Computed values

formula; case; functional; remark; mean energy of the lowest minority-spin V d level in the conduction band (above the valence band edge) [eV]; bottom of the lowest minority-spin V d level in the conduction band (above the valence band edge) [eV]; top of the lowest minority-spin V d level in the conduction band (above the valence band edge) [eV]; filling of the lowest minority-spin V d level in the conduction band [%]; share on V of the lowest minority-spin V d level in the conduction band [%]
β-Ga2O3:V (C2/m) with [V] = 3.2×10²¹ cm⁻³ (8.33% of the Ga sites); r2SCAN cell dimensions of the dopant-free crystal, periodic neutral dopants on 6-coordinate sites with O ligands, spin-orbit effects excluded; TASK on r2SCAN geometries; not checked against measurements; 5.56; 5.32; 5.68; 0.0; 86